Calculated properties

We ran r²SCAN on LaMnFeCrN4 in P32 and found that its density is 5.78 g/cm^3, its E_compound − E_competing phases is 130 meV atom⁻¹, its E_coh is 5.05 eV per atom and its electronic density of states at the Fermi level N(E_F) is 0.29 per eV per atom.